Simulation summary

1. Zr$_{2}$Nb$_{2}$Pt [I4/mmm]: r²SCAN+rVV10 total magnetic moment per atom 0.0 μB per atom
2. glaserite-type K$_{3}$TmV$_{2}$O$_{8}$: r²SCAN+rVV10 (remark: 4f moments left out) total magnetic moment per atom 0.0 μB per atom
3. Ag$_{2}$ZnIn$_{2}$S$_{5}$ [C222$_{1}$]: r²SCAN+rVV10 total magnetic moment per atom 0.0 μB per atom
4. La$_{16}$Ga$_{15}$SbO$_{48}$ [R$\bar{3}$]: HSE06 total magnetic moment per atom 0.0 μB per atom
5. NaInSe$_{2}$ [I$\bar{4}$2d]: r²SCAN+rVV10 total magnetic moment per atom 0.0 μB per atom
6. W$_{15}$FeB$_{16}$ [C2]: r2SCAN total magnetic moment per atom 0.0 μB per atom
7. Ag2BeSiTe4 [I-4]: r²SCAN+rVV10 total magnetic moment per atom 0.0 μB per atom
8. Ca$_{3}$Ga$_{2}$Si$_{3}$O$_{12}$ garnet: r²SCAN+rVV10 total magnetic moment per atom 0.0 μB per atom
9. BaNbS$_{3}$ [P6$_{3}$/mmc]: r2SCAN total magnetic moment per atom 0.0 μB per atom
10. MgTi$_{3}$N$_{4}$ [Pm$\bar{3}$m]: r²SCAN+rVV10 total magnetic moment per atom 0.0 μB per atom
11. PdHfTe$_{2}$ [P2$_{1}$/c]: r²SCAN+rVV10 total magnetic moment per atom 0.0 μB per atom
12. AgCu$_{2}$AsTe$_{4}$ [I$\bar{4}$]: r²SCAN+rVV10 total magnetic moment per atom 0.0 μB per atom
13. Ti$_{3}$GaC [Cmcm]: r2SCAN total magnetic moment per atom 0.0 μB per atom
14. Zr$_{5}$CdBi$_{3}$ [P6$_{3}$/mcm]: r2SCAN total magnetic moment per atom 0.0 μB per atom
15. Nb$_{4}$GaB [Cmcm]: r2SCAN total magnetic moment per atom 0.0 μB per atom
16. TaV$_{5}$C$_{6}$ [C2/m]: r2SCAN total magnetic moment per atom 0.0 μB per atom